At the DFT (LDA) level, Be/Zr co-substituted AlN in the layered hexagonal phase, kept flat, with cation-site fractions of 16.7% and 16.7%, respectively (stress-free, Al32Be8Zr8N48 SQS supercell, one configuration) (remark: not checked against measurements) shows a unit-cell edge length a of 3.296 Å and a unit-cell dimension along the c axis of 4.284 Å. At the DFT-r2SCAN level, wurtzite ZnO doped with Y (12.5% of cation sites), charge-compensated by cation vacancies (6.25% of cation sites) (stress-free, Zn39Y6O48 SQS supercell, one configuration) (remark: not checked against measurements) shows a unit-cell edge length a of 3.261 Å and a unit-cell dimension along the c axis of 5.242 Å.